Computed values

aqueous cleavage of the Si-H bond of Si(BH3⁻)(SiH3)(OH)-H (a cluster model of silicon with boron) by HF, 3 extra explicit H2O, [etchant] = 1 M, associative pathway / r2SCAN-D4/SMD//B3LYP-D4 (remark: this method missed its lab check) / Gibbs energy of the reactant complex relative to the separated reactants (25 °C): 17.0 kJ/mol / Gibbs energy of the first transition state relative to the separated reactants (Si-F forms and H transfer, 25 °C): 89.6 kJ/mol / Gibbs energy of the intermediate relative to the separated reactants (adduct, 25 °C): 85.9 kJ/mol / Gibbs energy of the second transition state relative to the separated reactants (Si-H breaks and 3 H transfers, 25 °C): 94.6 kJ/mol / Gibbs energy of the product complex relative to the separated reactants (25 °C): -80.5 kJ/mol
iridium, diffusion of the Mo_Ir-v_Ir complex, path: the lowest for long-range travel / DFT (r2SCAN) (remark: a rival form or path lies close; the same calculation in PBEsol missed its lab check) / migration volume (positive if pressure raises the barrier): 3.3 Å³ / slope of the migration barrier with tensile biaxial strain in the (111) plane (minimum over orientations): -116 meV/% / slope of the migration barrier with tensile biaxial strain in the (111) plane (maximum over orientations): -114 meV/% / slope of the migration barrier with tensile strain under uniaxial stress along [100] (minimum over orientations): -167 meV/% / slope of the migration barrier with tensile strain under uniaxial stress along [100] (maximum over orientations): 33 meV/%
monoclinic (P21/c) ZrO2 with Yb on 18.8% of the cation sites and compensating vacancies on 4.69% of the O sites, stress-free, one quasi-random Zr26Yb6O61 cell / HSE06 on r2SCAN+rVV10 geometries (remark: not checked against measurements; the monoclinic phase is strongly distorted; 4f levels left out) / calculated band gap (counting any defect levels): 5.27 eV
reaction Ru(tmm)* → Ru* + tmm* on Ru(10-15), tmm: trimethylenemethane / r2SCAN+rVV10//rev-vdW-DF2 (remark: the same calculation in rev-vdW-DF2 missed its lab check; the saddle is mainly another motion than the bond's breaking) / activation barrier from the adsorbed reactant: 0.42 eV
clean anatase TiO2 (101) slab, etch step CF4(g) → CF3 (on 1 O) + F (on 1 Ti) (CF4 breaking its C-F bond), surface unit cell of 1.16 nm² / r2SCAN+rVV10 / F-C distance at the transition state (a bond that the reaction breaks): 2.01 Å / lower bound on the transition state's imaginary frequency: 362 cm-1
bare Au(111), ordered monolayer of the thiol C12H26S (R-SH → RS* + ½ H2, R = dodecyl), 4.58 molecules per nm², 1 per cell / BEEF-vdW on rev-vdW-DF2 geometries (remark: not checked against measurements; without the herringbone reconstruction) / work function of the uncoated surface: 5.34 eV
a-InGaZnO4 (low density, 5.53 g/cc), In atom (bonded to 5 O; 3.84 Å from the defect) at interstitial H (charge -1; as a hydroxyl; nearest metals Zn at 2.4 Å, Zn at 2.5 Å, Zn at 2.6 Å, In at 3.3 Å and Ga at 3.4 Å) / DFT (r2SCAN) (remark: not checked against measurements; a learned potential made the glass; it may ionize in a larger cell; metals trap two of the electrons, and in HSE06 such forms are almost never as stable as charge +1; includes a lasting rearrangement of the glass; without the cell's charged background, about 0.2 eV higher per unit of positive charge; with the core hole its sign may differ) / initial-state In 1s binding-energy shift (relative to its element's mean in the defect-free film): -0.52 eV / initial-state In 1s binding-energy shift (relative to the same atom without the defect): -0.18 eV
Si dangling bond (backed by two Ge and one O) with added SH near the interface of HfO2/SiO2 on Si0.75Ge0.25(001) strained to Si, Si0.75Ge0.25 side of interface 4, the lower (001) face of Si0.75Ge0.25 against SiO2, 0.4 Å in / hybrid DFT (HSE06) (remark: one site in one model; the site was built around H, so may be tight; a lower structure may be missing; not checked against measurements) / passivation reaction energy (negative if exothermic) exchanging atoms with orthorhombic S8 and H2 molecules (Fermi level at mid-gap of Si0.75Ge0.25): -2.11 eV / passivation reaction energy (negative if exothermic) from H2S, releasing 1/2 H2 (Fermi level at mid-gap of Si0.75Ge0.25): -1.68 eV